Simulation summary

Crystal & Space group & Case & Method & Remark & Isotropic aggregate V$_S$ [km/s] & Debye temperature Θ$_D$ from the average sound velocity [K] \\
\hline
In$_4$Mn$_2$Sc & I4/mmm & - & r²SCAN & - & 2.016 & 244.1 \\
HLaSe & P$\bar{6}$m2 & - & WC & - & 2.873 & 354.0 \\
AsB$_4$P$_3$ & I$\bar{4}$2m & - & GGA-PBEsol & - & 6.499 & 926.4 \\
Ag2CaCl4 & C2/m & - & GGA-PBEsol & - & 1.366 & 156.7 \\
CoMn$_7$ & R$\bar{3}$m & - & GGA-PBEsol & - & 2.846 & 430.2 \\
Ba$_2$CuPt & P2$_1$/m & - & GGA-PBEsol & - & 1.425 & 153.8 \\
AgCuGa2Te3Se & Pc & - & PET-MAD-S 1.6+D3(BJ) (machine-learned potential) & - & 1.757 & 195.2 \\
I$_4$Li$_2$Pb & Imma & - & GGA-PBEsol & - & 1.381 & 141.2 \\
Ag$_2$HgSe$_2$SiTe$_2$ & Pm & - & PET-MAD-S 1.6 (machine-learned potential) & - & 1.448 & 158.8 \\
W2Ru4IrPt & P1 & - & PET-MAD-S 1.6 (machine-learned potential) & - & 2.991 & 408.6 \\
CoCuNi$_2$Pt$_4$ & P4mm & - & r²SCAN & - & 2.433 & 342.4 \\
InPd$_3$Sn$_2$ & P6$_3$/mmc & - & PET-OMAD-S (machine-learned potential) & - & 2.011 & 248.1 \\
Lu$_3$N$_9$OSi$_5$ & Pbcm & - & GGA-PBEsol & - & 4.137 & 605.1 \\
Zr3Co3Zn2Hg & Ama2 & Pm order with 67% unlike pairs & MACE-MPA-0 (machine-learned potential) & - & 2.179 & 287.5 \\
ordered Cd$_{0.75}$Mg$_{0.25}$S$_{0.5}$Te$_{0.5}$ & Pmm2 & - & r²SCAN & - & 1.787 & 194.0 \\
Mn$_6$Zn$_7$ & R$\bar{3}$m & - & r²SCAN & not the ground state & 2.657 & 360.5 \\
Sc2NbSbO8 & Cmmm & on the lattice of Sc2BiSbO8 & r²SCAN & - & 4.400 & 628.6 \\
Al$_3$Mn$_2$Ni & P4/mmm & - & GGA-PBEsol & - & 3.901 & 558.5 \\
Zr6IrBiSb & P-62m & - & PET-OMat-S (machine-learned potential) & - & 2.347 & 276.9 \\
Co$_2$Cu$_2$Ni & P$\bar{1}$ & ordered P$\bar{1}$ structure with 61% unlike-atom pairs & EAM (force field) & - & 2.750 & 407.7 \\
NaIn2Br3 & Immm & - & GAM & - & 1.144 & 115.2 \\
CuHg2GaS4 & Aem2 & - & SevenNet-l3i5 (machine-learned potential) & - & 1.785 & 211.0 \\
Ag$_2$CuInS$_4$ & Ama2 & - & PET-OMat-S (machine-learned potential) & - & 1.525 & 182.6 \\
Co$_4$Ga$_2$MnV & R3m & ordered R3m structure with 75% unlike-atom pairs & PET-OMat-S (machine-learned potential) & - & 3.152 & 458.9 \\
CrFe$_9$V$_2$ & P4/mmm & - & GGA-PBEsol & doubtful: it relaxed to a cell whose proportions differ from the given one's by over 8% & 3.842 & 579.8 \\
Mn2SnSe4 & I-42m & - & r²SCAN & - & 1.703 & 187.3 \\
AlAs$_2$Ga$_2$P & P3m1 & - & GGA-PBEsol & - & 3.153 & 372.8 \\
Co$_2$P (dicobalt phosphide) & Fm$\bar{3}$m & - & r²SCAN & - & 4.117 & 612.4 \\
anticotunnite lithium sulphide & - & - & GGA-PBEsol & - & 3.733 & 512.1 \\
Ba2CdSe2F2 & P-4m2 & - & GGA-PBEsol & - & 2.086 & 239.3 \\
Co$_4$FeMn$_5$ & P4/mmm & - & r²SCAN & doubtful & 3.608 & 526.5 \\
CrPt2Al & P4/mmm & - & r²SCAN & - & 2.635 & 358.3 \\